Computed values

Task: estimate the PET-OMat-S (machine-learned potential) result for a Ga atom occupying an Au lattice site (GaAu) in Ba-Au-Zn compound Ba2AuZn3 (Fmmm) (1 in 4).
Answer: substitution energy 0.8 eV

Task: estimate the HSE06 result for the Zn2AlNO2(100) surface (Cmc21) (4.7 Å film).
Answer: electron affinity 2.7 eV

Task: estimate the HISS result for the (11-20) surface of cesium cadmium thallium chloride (CsCdTlCl6) (P312) (10.2 Å film) (remark: doubtful: it includes the strain energy of another functional's geometry).
Answer: surface energy 0.1 J/m2

Task: estimate the HSEsol result for SrAu2Sn2 (P21/m).
Answer: theoretical band gap 0.0 eV

Q: What does PBEsol give for an As atom occupying a Se lattice site (AsSe) (site 1 of 4) in lead cadmium selenide (PbCd3Se4) (Pm) (6.25% As) (remark: doubtful: the moment doesn't fit the electron count, so bands are partly filled on this k-mesh)?
A: The net spin moment of the cell is 0.763 μB and the largest spin moment on one atom is 0.095 μB.

Q: What does r2SCAN+D3(BJ) give for an ultrathin sheet of Zr3S2Se4 (C2/m) (3 layers)?
A: The electron affinity is 5.2 eV.

Task: estimate the rVV10 result for an ultrathin sheet of ordered Hf0.5Zr0.5SSe (C2/m) (1 layer).
Answer: hole mass (harmonic mean over directions) 0.221 m_e

Task: estimate the r2SCAN result for hafnium titanium indium carbide (Hf2TiInC) (P4/mmm).
Answer: lattice constant a 4.504 Å and lattice constant c 4.244 Å

Q: What does LDA give for the (101) surface of Sc-Ni-Zn compound Sc3NiZn2 (P4/mmm) (12.3 Å film)?
A: The work function is 3.4 eV.

Task: estimate the HSE06 result for ZnIn2S2Se2 (P1).
Answer: theoretical widest gap near the Fermi level 2.214 eV and theoretical gap between filled and empty levels 2.214 eV

Q: What does HSE06 give for In3NSb2 (I-4m2) (remark: doubtful: it includes the strain energy of another functional's geometry)?
A: The formation energy is 0.2 eV/atom.

Task: estimate the HSE06 result for a Ni atom occupying a Fe lattice site (NiFe) in scandium cobalt iron germanide (ScCoFeGe2) (I-4m2) (1 in 5).
Answer: substitution energy -1.9 eV

Task: estimate the LDA result for neutral In on the P site (InP) (site 1 of 7) in ordered In0.375Ga0.625P0.875As0.125 (Pmm2) (32-atom cell, from the pure elements) (remark: doubtful: it includes the strain energy of another functional's geometry).
Answer: formation energy 2.3 eV

Task: estimate the LDA result for the indium(I) sulfide(10-10) surface (P31m) (11.4 Å film).
Answer: ionization energy 4.4 eV

Task: estimate the HSE06 result for a neutral S vacancy (site 2 of 3) in CsGaS3 (P21/c) (40-atom cell).
Answer: mean outward shift of the defect site's first shell of neighbours -0.551 Å and largest shift of a host atom 1.137 Å

Q: What does HSE06+D3(BJ) give for neutral Se on the S site (SeS) (site 7 of 7) in TaSn3S7Se (P3m1) (36-atom cell, from the pure elements) (remark: doubtful: it includes the strain energy of another functional's geometry)?
A: The formation energy is 0.3 eV.